| formula | space group | case | method | remark | result |
|---|---|---|---|---|---|
| VNiSi | F-43m, #216 | applied [001]–[110] shear of +2.25% | DFT-PBE | - | density of states within about 0.2 eV of the Fermi level 1.271 states/eV per atom; mean Fermi velocity 1.397 10⁵ m/s; spin polarisation near the Fermi level 84.91 %; largest spin moment on one atom 0.987 μB |
| GeGa2Te4 | R-3m | - | r2SCAN+rVV10 | - | density of states within about 0.2 eV of the Fermi level 0.350 states/eV per atom |
| TiTaC2 | R-3m, #166 | at the lattice parameters of VTaC2 | rSCAN | - | density of states within about 0.2 eV of the Fermi level 0.262 states/eV per atom; mean Fermi velocity 7.391 10⁵ m/s |
| TaTiSi2 | R-3m, #166 | - | DFT-PBEsol | - | density of states within about 0.2 eV of the Fermi level 0.604 states/eV per atom; mean Fermi velocity 4.065 10⁵ m/s |
| ordered Hg0.5Zn0.5Te | R-3m, #166 | - | vdW-DF-cx | - | density of states within about 0.2 eV of the Fermi level 0.544 states/eV per atom; mean Fermi velocity 6.036 10⁵ m/s |
| NbMo3N4 | P2/m, #10 | - | WC | - | density of states within about 0.2 eV of the Fermi level 0.479 states/eV per atom |
| TiNbSi2 | Immm, #71 | (001)-plane biaxial strain: +1% | DFT-PBE | - | density of states within about 0.2 eV of the Fermi level 0.479 states/eV per atom; mean Fermi velocity 5.340 10⁵ m/s; energy relative to the unstrained cell 1.697 meV/atom; mean in-plane stress, positive in tension 1.764 GPa |
| NiAg2 | Immm, #71 | - | DFT-r2SCAN | - | density of states within about 0.2 eV of the Fermi level 0.623 states/eV per atom; mean Fermi velocity 4.555 10⁵ m/s |
| Mo2Si | I4/mcm | - | optB88-vdW | - | density of states within about 0.2 eV of the Fermi level 0.780 states/eV per atom |
| ZrHfCN | R3m, #160 | - | DFT (LDA) | - | density of states within about 0.2 eV of the Fermi level 0.232 states/eV per atom; mean Fermi velocity 8.697 10⁵ m/s |
| CaPb2 | P63/mmc, #194 | (0001)-plane biaxial strain: -1% | r2SCAN+SOC | - | density of states within about 0.2 eV of the Fermi level 0.372 states/eV per atom; energy relative to the unstrained cell 1.984 meV/atom; mean in-plane stress, positive in tension -1.012 GPa |
| Zr2WGe6 | C222, #21 | applied [100]–[010] shear of +4.5% | DFT-PBE | - | density of states within about 0.2 eV of the Fermi level 0.280 states/eV per atom; energy relative to the unstrained cell 9.928 meV/atom; shear stress 4.136 GPa |
| La2FeAlO6 | P4/mmm, #123 | - | TPSS | - | density of states within about 0.2 eV of the Fermi level 0.259 states/eV per atom; spin polarisation near the Fermi level -57.24 % |
| BaSrPd4Bi4 | C2/m, #12 | - | DFT-PBEsol | - | density of states within about 0.2 eV of the Fermi level 0.518 states/eV per atom |
| KWO3 | Pm-3m, #221 | - | DFT-PBEsol | - | density of states within about 0.2 eV of the Fermi level 0.200 states/eV per atom |
| PtPdSi2 | Pmn21, #31 | - | BLYP | - | density of states within about 0.2 eV of the Fermi level 0.272 states/eV per atom |
| CoZnTe2 | R3m | - | DFT-PBE | - | density of states within about 0.2 eV of the Fermi level 0.498 states/eV per atom; mean Fermi velocity 3.724 10⁵ m/s; spin polarisation near the Fermi level -7.77 %; largest spin moment on one atom 1.725 μB |
| hcp Ru | - | (0001)-plane biaxial strain: +0.5% | optB88-vdW | - | density of states within about 0.2 eV of the Fermi level 0.832 states/eV per atom; mean Fermi velocity 6.675 10⁵ m/s; energy relative to the unstrained cell 1.396 meV/atom; mean in-plane stress, positive in tension 3.007 GPa |
| TiZrCu | I4mm, #107 | - | DFT-PBE | - | density of states within about 0.2 eV of the Fermi level 0.630 states/eV per atom; mean Fermi velocity 3.351 10⁵ m/s |
| Cu2Zn3O5 | R3m, #160 | - | PBEsol+D3(BJ) | - | density of states within about 0.2 eV of the Fermi level 0.575 states/eV per atom; largest spin moment on one atom 0.000 μB |
| Mo3Sb2 | R-3m, #166 | at 6 gigapascals | DFT-r2SCAN | - | density of states within about 0.2 eV of the Fermi level 0.662 states/eV per atom |
| InB2P3 | Fmm2, #42 | - | rev-vdW-DF2 | doubtful | density of states within about 0.2 eV of the Fermi level 0.083 states/eV per atom |
| TaGe2Sb | R3m, #160 | - | RPBE | - | density of states within about 0.2 eV of the Fermi level 0.656 states/eV per atom; mean Fermi velocity 3.450 10⁵ m/s |
| PtNiGe | I-4m2, #119 | - | DFT-PBEsol | - | density of states within about 0.2 eV of the Fermi level 0.312 states/eV per atom; mean Fermi velocity 8.524 10⁵ m/s; Drude plasma energy (mean over directions) 6.510 eV; Drude plasma energy (in the basal plane) 5.381 eV; Drude plasma energy (along c) 8.319 eV; resistivity times mean free path, ρλ (mean over directions) 10.56 10⁻¹⁶ Ω m² |
| Cu3Sn | Pmmn, #59 | - | DFT-PBE | - | density of states within about 0.2 eV of the Fermi level 0.274 states/eV per atom |
| NbSeTe | P63mc, #186 | - | DFT-PBE | - | density of states within about 0.2 eV of the Fermi level 0.984 states/eV per atom |
| Hf3VCN3 | I4mm, #107 | - | DFT (LDA) | doubtful | density of states within about 0.2 eV of the Fermi level 0.436 states/eV per atom |
| HfVO4 | Cmmm, #65 | uniaxial strain ε = +1.5% along [001] | DFT-PBEsol | - | density of states within about 0.2 eV of the Fermi level 0.543 states/eV per atom; spin polarisation near the Fermi level 99.99 %; largest spin moment on one atom 1.018 μB; energy relative to the unstrained cell 2.078 meV/atom; uniaxial stress, positive in tension 4.444 GPa |
| LaH3 | Fm-3m, #225 | uniaxial strain ε = +0.5% along [110] | LDA (VWN) | doubtful | density of states within about 0.2 eV of the Fermi level 0.036 states/eV per atom |
| AlMoN2 | P-3m1, #164 | at the lattice parameters of VMoN2 | DFT (LDA) | - | density of states within about 0.2 eV of the Fermi level 0.266 states/eV per atom; mean Fermi velocity 6.254 10⁵ m/s |
| BaGeO2S | P4/mmm, #123 | at the lattice parameters of BaTiO2S | DFT-PBEsol | doubtful | density of states within about 0.2 eV of the Fermi level 0.247 states/eV per atom |
| Fe3Co3Pb2C2 | Pmmm, #47 | - | DFT-PBEsol | - | density of states within about 0.2 eV of the Fermi level 1.058 states/eV per atom; spin polarisation near the Fermi level -14.96 %; largest spin moment on one atom 1.529 μB |